DFT results

## C₁₀H₂₄N₂NiO₆ in C2, under an applied pressure of 4 GPa
HISS results
calculated band gap: 6.52 eV

## BaOsF₆ in R3̄
WC results
calculated band gap: 0.00 eV

## W₃S₂ in I4/mmm
vdW-DF2 results
calculated band gap: 0.00 eV

## AgYIn2I6 in R3
HSE results
remark: doubtful: the cell's symmetry or starting geometry may have kept it from a lower structure
calculated band gap: 2.56 eV

## ReMoP2 in P63/mmc
LDA (VWN) results
calculated band gap: 0.00 eV

## Mg₂As₂O₇ (magnesium pyroarsenate) in P1̄
DSH results
calculated band gap: 7.08 eV

## CaSr2RhO5 in Immm
OFR2 results
calculated band gap: 0.00 eV

## ZrSn₂S₆ in P3̄1c
HSE06+D3 results
calculated band gap: 1.60 eV